When AlV2N (P63/mmc) is calculated with r2SCAN meta-GGA, the unscreened plasma energy of free electrons is 2.65 eV, the lowest plasmon is 16.11 eV, the sunlight absorbed by an opaque piece is 46 %, the daylight through a 10 nm film is 24 % and the mean interband ε2 from 800 to 2500 nm is 33.

We ran r2SCAN meta-GGA on TiPt5 (Cmmm) and found that its unscreened plasma energy of free electrons is 4.73 eV, its least unscreened plasma energy over polarisations is 3.91 eV, its plasmonic quality −ε1/ε2 at 633 nm is 0.07, its sunlight absorbed by an opaque piece is 34 %, its daylight through a 10 nm film is 10 % and its width of hyperbolic range is 0.00 eV.

When NiAuZn2 (I4/mmm) is calculated with r2SCAN meta-GGA, the unscreened plasma energy of free electrons is 7.33 eV, the least unscreened plasma energy over polarisations is 6.31 eV, the lowest plasmon is 12.32 eV, the plasmonic quality −ε1/ε2 at 633 nm is 0.40, the sunlight absorbed by an opaque piece is 34 % and the daylight through a 10 nm film is 34 %.

When ordered Ba0.5Ca0.5AuGe (P-3m1) is calculated with r2SCAN meta-GGA, the unscreened plasma energy of free electrons is 3.47 eV, the least unscreened plasma energy over polarisations is 3.07 eV, the lowest plasmon is 11.68 eV, the sunlight absorbed by an opaque piece is 52 %, the daylight through a 10 nm film is 28 % and the width of hyperbolic range is 0.00 eV.

We ran r2SCAN meta-GGA on Sc2NiSi3 (Fmmm) and found that its unscreened plasma energy of free electrons is 3.47 eV, its least unscreened plasma energy over polarisations is 3.24 eV, its lowest plasmon is 17.09 eV, its sunlight absorbed by an opaque piece is 49 %, its daylight through a 10 nm film is 25 % and its width of hyperbolic range is 0.00 eV.

We ran r2SCAN meta-GGA on ZnRuNb6 (I4/mmm) and found that its unscreened plasma energy of free electrons is 4.38 eV, its least unscreened plasma energy over polarisations is 3.07 eV, its lowest plasmon is 11.65 eV, its plasmonic quality −ε1/ε2 at 633 nm is 0.19, its sunlight absorbed by an opaque piece is 34 % and its daylight through a 10 nm film is 13 %.

When Pt2Pd8Te (C2/m) is calculated with r2SCAN meta-GGA, the unscreened plasma energy of free electrons is 3.27 eV, the least unscreened plasma energy over polarisations is 2.99 eV, the lowest plasmon is 22.03 eV, the plasmonic quality −ε1/ε2 at 633 nm is 0.64, the sunlight absorbed by an opaque piece is 28 % and the daylight through a 10 nm film is 21 %.

We ran r2SCAN meta-GGA on CoSmSi2 (Cmcm) and found that its unscreened plasma energy of free electrons is 4.52 eV, its least unscreened plasma energy over polarisations is 2.71 eV, its lowest plasmon is 16.71 eV, its sunlight absorbed by an opaque piece is 47 %, its daylight through a 10 nm film is 36 % and its width of hyperbolic range is 0.00 eV.